Simulation summary

MACE-MPA-0 (machine-learned potential) gives hcp scandium (P6$_{3}$/mmc, No. 194) (+0.75% biaxial strain in the (10-10) plane) an energy relative to the unstrained cell of 0.793 meV/atom and a mean in-plane stress, positive in tension of 0.688 GPa.
GGA-PBEsol gives hexagonal ordered W$_{0.8}$Mo$_{0.2}$N (P-6m2, No. 187) (-1% uniaxial strain along [0001]) a calculated band gap of 0.00 eV.
GGA-PBEsol gives tetragonal ordered Hf$_{0.5}$Zr$_{0.5}$O$_{2}$ (P-4m2, No. 115) (+1.6% biaxial strain in the (110) plane, other dimensions held) a static dielectric constant of 137.4. In the lab, Hf0.5Zr0.5O2 (alloy, Pca21) shows a static permittivity of 33.66 (at 100 kHz, 12 nm ALD ferroelectric film between TiN electrodes, annealed at 500 °C, from butterfly-shaped voltage sweep, capacitance-voltage).
GGA-PBEsol predicts that tetragonal Hf$_{2}$CrCN$_{2}$ (I4/mmm, No. 139) (remark: not the ground state) has a net magnetic moment of 0.36 μB/atom.
SCAN gives trigonal TaPt$_{3}$SSe$_{7}$ (P3m1, No. 156) a density of states within about 0.4 eV of the Fermi level of 0.248 states/eV per atom.
GGA-PBE gives a sheet of ZrSnSe4 a density of states within about 0.2 eV of the Fermi level of 0.222 states/eV per atom.
DFT-LDA gives rhombohedral Zr$_{5}$C$_{3}$Si$_{2}$ (R-3m, No. 166) a volume of 15.0 Å³/atom.
r²SCAN predicts that orthorhombic Pb$_{2}$TiSnO$_{6}$ (Pmm2, No. 25) (-0.5% uniaxial strain along [100]) (remark: doubtful) has a hole mass (harmonic mean over directions) of 0.607 m_e.
GGA-PBEsol predicts that Mn3Cu3ZnAl5 (P4mm) (+1.6% uniaxial strain along [100]) has a density of states within about 0.4 eV of the Fermi level of 0.466 states/eV per atom, a spin polarisation near the Fermi level of -23.93 %, a largest spin moment on one atom of 2.285 μB, an energy relative to the unstrained cell of 1.423 meV/atom and a uniaxial stress, positive in tension of 2.134 GPa.
PBEsol+U gives CrF2 (P21/c) (+2.4% biaxial strain in the (100) plane, other dimensions held) a largest spin moment on one atom of 3.130 μB. In experiments on unstrained CrF2 (P21/c), the ordered moment is 3.96 μB (for Cr, 4.2 K).
LAK predicts that monoclinic ordered Ta$_{0.5}$Nb$_{0.5}$As$_{0.25}$P$_{0.75}$ (C2, No. 5) (+2% uniaxial strain along [100]) (remark: doubtful) has a density of states within about 0.2 eV of the Fermi level of 0.086 states/eV per atom.
GGA-PBEsol predicts that tetragonal ordered Sc$_{0.5}$Al$_{0.5}$N (P4/mmm, No. 123) has a volume of 9.9 Å³/atom.
revPBE+D3 predicts that hexagonal lanthanum(III) bromide has a lowest optical phonon at the zone centre (negative if imaginary) of 73.85 cm⁻¹.
GGA-PBE gives karrooite (magnesium dititanate) (+3% biaxial strain in the (001) plane, other dimensions held) an energy relative to the unstrained cell of 24.66 meV/atom and a mean in-plane stress, positive in tension of 10.88 GPa.
MACE-MPA-0 (machine-learned potential) gives HfTiN (Cmmm) (-1.2% uniaxial strain along [010]) an energy relative to the unstrained cell of 1.813 meV/atom and a uniaxial stress, positive in tension of -3.533 GPa.
GGA-PBE gives monoclinic Nb$_{2}$WTiO$_{8}$ (Pm, No. 6) (+1.6% biaxial strain in the (001) plane) a volume of 11.7 Å³/atom.
LAK gives tetragonal ordered Ba$_{0.5}$Sr$_{0.5}$WO$_{4}$ (I-4, No. 82) (+0.75% biaxial strain in the (001) plane) a volume of 16.3 Å³/atom.
DFT-LDA predicts that rhombohedral ordered Ga$_{0.4}$In$_{0.2}$Al$_{0.4}$N (R3m, No. 160) (+2% biaxial strain in the (0001) plane) has a lattice constant a of 3.034 Å, a lattice constant c of 36.44 Å, a density of 6.486 g/cm³, a mean distance to the nearest neighbour of 2.105 Å, a shortest distance from In to its first shell of neighbours of 2.258 Å and a longest distance from In to its first shell of neighbours of 2.266 Å.
PET-OMAD-S (machine-learned potential) predicts that monoclinic Ti$_{3}$N$_{2}$O$_{3}$ (Cm, No. 8) has a volume of 11.2 Å³/atom.
GGA-PBEsol gives monoclinic Nb$_{2}$W$_{5}$ (C2/m, No. 12) (-1% uniaxial strain along [100]) a lattice constant a of 9.445 Å, a lattice constant b of 4.517 Å, a lattice constant c of 5.291 Å, a density of 16.34 g/cm³, a mean distance to the nearest neighbour of 2.722 Å and a shortest distance from Nb to its first shell of neighbours of 2.730 Å.
DFT-LDA predicts that Pd4AuAgSn4 (Pm) has a volume of 18.6 Å³/atom.
PET-MAD-S 1.6 (machine-learned potential) gives cubic tin(IV) sulfide (SnS$_{2}$) (Pa-3, No. 205) a lowest optical phonon at the zone centre (negative if imaginary) of 61.82 cm⁻¹.
GGA-PBE gives orthorhombic GeSc$_{2}$SeTe$_{3}$ (Imm2, No. 44) (-2.4% biaxial strain in the (001) plane) a longest distance from Se to its first shell of neighbours of 2.840 Å and a strain normal to the (001) plane of 1.613 %.
PBE+D3(BJ) predicts that monoclinic Zn$_{2}$SO$_{4}$ (P2/c, No. 13) (+0.75% biaxial strain in the (001) plane) has a volume of 14.3 Å³/atom.